Simulation summary

crystal & space group & system & functional & remark & result \\
\hline
(101) surface of α-cristobalite SiO$_{2}$ with a single-silanol density of 4.9 nm⁻² & - & N atom (in CH4Cl2HfN; bonded to H, C and Hf; accepting an H bond from O) of the adsorbed product of the step O-HfCl3* + MeNH2 → O-HfCl2(NHMe)* + HCl (earlier: HfCl4 binds at O-H and loses Cl as HCl), coverage = 0.61/nm2 & r²SCAN+rVV10 & the product may have lower forms & d(N–H) 1.02 angstrom; d(N–C) 1.47 angstrom; d(N–Hf) 2.05 angstrom; H···acceptor distance of the hydrogen bond accepted from O 1.83 angstrom; z − z(top heavy atom of the adsorbate-free surface) 1.6 angstrom \\
O$_{2}$(a) → 2 O(a) over Ir(211) & - & - & RPBE//rev-vdW-DF2 & not checked against measurements & reaction energy with each species adsorbed separately -2.59 eV \\
bare Si(001)-(2×1) surface, biaxial strain +3.0% & - & reaction SiHCl3(g) → SiHCl2* + Cl* (dissociative adsorption; the two halves go to the two atoms of one dimer) at whichever two nearby dimer atoms give the lowest path (bare Si and bare Si), in-plane supercell area 2.51 nm² & transition-state theory on r²SCAN+rVV10 & this method missed its lab check on barriers; a barrierless path may exist & log₁₀ of the first-order rate constant for reaction from the adsorbed state, in s⁻¹, at 800 °C 11.3; log₁₀ of the first-order rate constant for reaction from the adsorbed state, in s⁻¹, at 1000 °C 11.4 \\
4H-SiC & - & interstitial N (N$_{\mathrm{i}}$), 4H polytype, charge -1, atom: N with 1 C at 1.43 Å and 2 Si at 1.63 to 1.91 Å, part of the defect & r²SCAN ΔSCF & such values missed their lab check & N 1s binding energy minus that of nitrogen substituting for carbon in charge state +1 -3.12 eV; initial-state component of the N 1s XPS chemical shift, referenced to nitrogen substituting for carbon in the +1 charge state -3.26 eV; final-state contribution to the N 1s core-level shift relative to N on the C site in charge state +1 0.14 eV \\
α-Al$_{2}$O$_{3}$ (surface orientation (0001), no adsorbates) & - & ordered monolayer of C6H6O (R-OH → RO* + H*, R = phenyl, H* on a surface anion), 3.41 × 10¹⁴ molecules/cm², 2 per cell & rev-vdW-DF2 & this kind of calculation missed its lab check & d$_{SAM}$ (top uncoated-surface atom to top adsorbate atom, excl. H) 4.5 angstrom \\
monoclinic ZrO$_{2}$ & P2$_{1}$/c & H–F complex (H$_{\mathrm{i}}$–F$_{\mathrm{i}}$), charge -1, spin 1/2, about C1 symmetry, nucleus: Zr with 7 O at 2.08 to 2.27 Å, 3.24 Å from the atom with the most spin & hybrid DFT (HSE06) & hardly checked against measurements for such a metal; this charge is never the stable one; much of the isotropic part may be the PAW potential's error; the isotropic part is numerically unsure by about 3 MHz; the orbital term is left out, and may be large; the isotropic part lacks core polarization & ⁹¹Zr Fermi contact term A$_{iso}$ 25.9 MHz \\
a free-standing (011) film of 8 cation layers cut from polar orthorhombic (Pca21) Hf0.5Zr0.5O2 & - & polar axis c, Hf and Zr in alternate planes, at +3% biaxial strain, bare, faces named by its polarization as cut & LDA on r²SCAN+rVV10 geometries & not checked against measurements; the film left that phase as it relaxed, and what it became depends on the search & slab excess energy over the equally strained bulk, divided by the combined area of both faces 1.508 J m⁻²; energy above the unstrained bulk P21/c phase 615.3 meV per cation; ΔE$_{vac}$ (P+ surface minus P− surface) 0.00 eV \\
PF$_{2}$O(ads) → PF$_{2}$(ads) + O(ads) on the Pt(111) surface & - & - & rev-vdW-DF2 & this method missed its lab check & E$_{TS}$ − E$_{IS}$, with the adsorbed reactant as initial state 2.05 eV \\
Al-terminated θ-CuAl$_{2}$(001) slab with one Cu-for-Al substitution in its top atomic layer & - & - & rev-vdW-DF2 & - & h_Cu above the clean-surface top atomic plane -0.32 angstrom; off-site relaxation distance of copper 0.43 angstrom; closest copper–aluminum contact distance 2.45 angstrom; distance d(Cu–Cu) to the nearest Cu 2.47 angstrom; Cu Bader charge -0.81 e; maximum host-atom displacement 0.45 angstrom \\
dissociative ionization of gas-phase HfCl$_{3}$(NH$_{3}$) by electron impact to give HfCl$_{2}$(NH$_{3}$)⁺ + Cl + 2e⁻ & - & - & ωB97M-V//ωB97X-D3(BJ) & not checked against measurements & thermodynamic energy threshold E$_{thr}$ at 0 K 11.15 eV \\
a-Ga-Zn-O (cation ratio Ga:Zn = 5:1) & - & O vacancy holding two H (charge +1; as two H on metals; the missing O was bonded to 2 Ga and 2 Zn; nearest metals Ga at 2.0 Å, Zn at 2.0 Å, Zn at 2.3 Å, Ga at 2.4 Å and Ga at 3.3 Å) & hybrid DFT (HSE06) & not checked against measurements; a learned potential made the glass & E$_{q}$ − ½(E_(q−1) + E_(q+1)) (> 0: charge state q never stable) 2.38 eV \\
wurtzite Al$_{0.75}$Sc$_{0.25}$N with 18.8% Be on the cation sublattice compensated by V_N on 6.25% of N sites & - & zero stress, one Al$_{27}$Sc$_{12}$Be$_{9}$N$_{45}$ special quasirandom structure (SQS) & DFT-PBEsol & - & √(C$_{33}$^D/ρ) 8.21 km/s \\